First-principles data

Within r2SCAN+rVV10, Hg2GeTe4 in I-4, no. 82 is found to have a nearest neighbours (Ge–Te) of 2.61 Å and a nearest neighbours (Hg–Te) of 2.83 Å.
K3Hg2SbO6 in C2/m, no. 12 was studied in r2SCAN, where its electrons per atom (filled shells, Sb 5p) equals 1.1, its band centre from the valence band top (filled shells, Sb 5p) equals -4.14 eV, its electrons per atom (filled shells, O 2p) equals 5.1 and its band centre from the valence band top (filled shells, O 2p) equals -2.17 eV.
BiGaO3 in Pcca was studied in r2SCAN, where its electron density of states mass equals 0.36 m_e, its effective density of conduction states at 300 K equals 5.5e+18 per cm³, its distance to the next conduction band equals 1.62 eV, its hole mass equals 1.6 m_e, its hole density of states mass equals 2.5 m_e and its effective density of valence states at 300 K equals 9.9e+19 per cm³.
Sr2Ag4AuZn3 in P-4m2 was studied in r2SCAN, where its nearest neighbours (Ag–Zn) equals 2.54 Å, its nearest neighbours (Ag–Au) equals 2.72 Å and its nearest neighbours (Sr–Ag) equals 3.44 Å.
Within r2SCAN, SrPd2InGa2 in P-3m1, no. 164 is found to have a mean Bader basin volume (Sr) of 20.4 Å³, a mean Bader basin volume (Pd) of 23.2 Å³, a mean Bader basin volume (In) of 17.6 Å³ and a mean Bader basin volume (Ga) of 20.7 Å³.
Within r2SCAN, BaPd2Sn5 in Immm, no. 71 is found to have a reflectance (450 nm) of 61 %, a reflectance (550 nm) of 66 %, a reflectance (633 nm) of 69 % and a reflectance (650 nm) of 69 %.
Sr2CaBiP in P4/mmm, no. 123 was studied in r2SCAN+rVV10, where its bulk over shear modulus equals 1.37, its longitudinal sound speed equals 4.10 km/s, its transverse sound speed equals 2.49 km/s, its mean sound speed equals 2.75 km/s, its Debye temperature equals 250 K and its minimum lattice thermal conductivity equals 0.47 W/(m K).
Within r2SCAN, AgCu3Ta4O12 in Im-3, no. 204 is found to have a field gradient Vzz (Ag) of 0.00 ×10²¹ V/m², a field gradient Vzz (Cu) of 9.82 ×10²¹ V/m², a field gradient's asymmetry (Cu) of 0.20, a quadrupole coupling size (Cu) of 52.2 MHz, a highest NQR line (Cu) of 26.3 MHz and a field gradient Vzz (Ta) of 2.97 ×10²¹ V/m².
Within r2SCAN, Hf4PdAg in P4/mmm, no. 123 is found to have a states at Fermi level with spin-orbit coupling of 0.62 per eV per atom.
LaPdAl2 in Cmcm, no. 63 was studied in r2SCAN, where its mean Bader basin volume (La) equals 24.2 Å³, its mean Bader basin volume (Pd) equals 31.7 Å³ and its mean Bader basin volume (Al) equals 15.1 Å³.
Within r2SCAN, AgNi2Se3 in P-3m1, no. 164 is found to have a net magnetic moment of 0.00 μB per atom.
La4GaGe3 in Pmm2, no. 25 was studied in r2SCAN, where its mean Bader basin volume (La) equals 26.1 Å³, its mean Bader basin volume (Ga) equals 26.9 Å³ and its mean Bader basin volume (Ge) equals 29.0 Å³.
Na3Ga3Te2O12 in Ia-3d, no. 230 was studied in HSE06, where its calculated band gap equals 4.00 eV.
La2MgIr3Sn4 in P-4m2 was studied in r2SCAN, where its absorption of a small sphere in water (400 to 700 nm) equals 20 μm²/μm³ and its absorption of a small sphere in water (700 to 1350 nm) equals 7.8 μm²/μm³.
Rb3InOS2 in C2/m, no. 12 was studied in r2SCAN+rVV10, where its distance to the next valence band equals 0.08 eV.
La2Pd3AlSi4 in P-4m2 was studied in r2SCAN, where its elastic constant (C11) equals 194 GPa, its elastic constant (C12) equals 66.7 GPa, its elastic constant (C13) equals 97.7 GPa, its elastic constant (C33) equals 175 GPa, its elastic constant (C44) equals 67.4 GPa and its elastic constant (C66) equals 44.0 GPa.